Na₂ZnBr₄ [Cmmm, No. 65], +2% biaxial strain in the (001) plane, other dimensions held
functional: HSEsol
calculated E_gap: 4.33 eV

BaAl4O7 [C2/c], +1.2% uniaxial strain along [001]
functional: HSE
calculated E_gap: 5.50 eV

Ti₅Al₄ [P6₃/mcm, No. 193]
functional: HSEsol
calculated E_gap: 0.00 eV

Rb₂CaBr₂I₂ [I4/mmm, No. 139], on the lattice of Rb2CaCl2I2
functional: AM05
calculated E_gap: 4.12 eV

Pb5SnS5Se [Pm], +2% uniaxial strain along [100]
functional: HSE
calculated E_gap: 0.81 eV

dibismuth triselenide [P31c, No. 159]
functional: GGA-PBEsol
calculated E_gap: 0.19 eV
experiment: Bi2Se3 (tetradymite, R-3m): band gap = 0.27 eV (298 K)

Mg₂Pb₅S₅Se₂ [Cm, No. 8], -2% uniaxial strain along [010]
functional: LDA
calculated E_gap: 0.32 eV

Cs2NiTeO6 [P-3m1], at 16 GPa
functional: HSE
calculated E_gap: 3.24 eV